Q: What does TM give for neutral antisite germanium on the tellurium sublattice in Ba₄GeTeI₂ (P2/m) (32-atom cell)?
A: The total spin magnetic moment of the cell is 1.995 μ_B and the maximum local spin moment is 0.177 μ_B.

Task: estimate the HSE06 result for a sodium atom occupying a zirconium lattice site in cubic BaZrO₃ (Pm3̄m) (1 in 8) (remark: doubtful).
Answer: total spin magnetic moment of the cell 3 μ_B

Task: estimate the optB88-vdW result for a bromine atom occupying an oxygen lattice site (site 1 of 2) in orthorhombic perovskite ScAlO₃ (1 in 24).
Answer: total spin magnetic moment of the cell 1 μ_B

Q: What does r²SCAN+D3(BJ)-ATM give for a gallium atom occupying a tellurium lattice site in SnTeS₄ (Pmn2₁) (1 in 4) (remark: doubtful)?
A: The total spin magnetic moment of the cell is 0.451 μ_B and the maximum local spin moment is 0.057 μ_B.

Task: estimate the PBEsol result for Br substituting for Se in pyrite-type MgSe2 (Pa-3) (1 in 16).
Answer: total spin magnetic moment of the cell 0.999 μ_B and maximum local spin moment 0.399 μ_B

Task: estimate the LDA result for a neutral bromine vacancy (next to 1 Cu) in CuZrBr₆ (C2) (32-atom cell) (remark: doubtful: the moment doesn't fit the electron count, so bands are partly filled on this k-mesh).
Answer: total spin magnetic moment of the cell 2.88 μ_B and maximum local spin moment 0.351 μ_B

Task: estimate the PBEsol result for an yttrium atom occupying a lead lattice site in alpha-PbO₂ (Pbcn) (1 in 8).
Answer: total spin magnetic moment of the cell 1 μ_B and maximum local spin moment 0.113 μ_B

Q: What does vdW-DF2 give for a cadmium atom occupying a silver lattice site in AgCo₂GaF₈ (Cmmm) (1 in 4) (remark: not the ground state)?
A: The total spin magnetic moment of the cell is 23 μ_B and the maximum local spin moment is 2.610 μ_B.

Task: estimate the r²SCANh result for a neutral S vacancy (site 1 of 3) in WMo3S6Te2 (P-6m2) (36-atom cell) (remark: doubtful: the moment doesn't fit the electron count, so bands are partly filled on this k-mesh).
Answer: total spin magnetic moment of the cell 0.500 μ_B and maximum local spin moment 0.209 μ_B

Q: What does mBEEF give for Ir substituting for Mg in wurtzite MgSe (P63mc) (1 in 36)?
A: The total spin magnetic moment of the cell is 2.994 μ_B and the maximum local spin moment is 1.822 μ_B.

Task: estimate the r²SCAN+D3(BJ) result for a copper atom occupying an aluminum lattice site (site 2 of 2) in SrAl₄O₇ (C2/c) (1 in 16).
Answer: total spin magnetic moment of the cell 2 μ_B and maximum local spin moment 0.988 μ_B

Q: What does PBEsol give for a rhodium atom occupying a germanium lattice site in Gd₂GeO₅ (P2₁/c) (1 in 4)?
A: The total spin magnetic moment of the cell is 57 μ_B and the maximum local spin moment is 6.868 μ_B.

Q: What does r2SCAN give for a phosphorus atom occupying an oxygen lattice site in anatase (TiO₂) (1 in 20)?
A: The total spin magnetic moment of the cell is 1 μ_B and the maximum local spin moment is 0.445 μ_B.

Q: What does HSE06 give for a niobium atom occupying a vanadium lattice site in a sheet of VSe₅ (1 in 6)?
A: The total spin magnetic moment of the cell is 3.928 μ_B and the maximum local spin moment is 1.419 μ_B.

Task: estimate the LMBJ result for a palladium atom occupying a zinc lattice site in wurtzite ZnSe (P6₃mc) (1 in 18).
Answer: total spin magnetic moment of the cell 2 μ_B and maximum local spin moment 0.959 μ_B

Q: What does PBEsol give for a zinc atom occupying a boron lattice site (site 4 of 4) in B₃Si (C2/m) (1 in 48) (remark: doubtful: the moment doesn't fit the electron count, so bands are partly filled on this k-mesh)?
A: The total spin magnetic moment of the cell is 0.556 μ_B and the maximum local spin moment is 0.071 μ_B.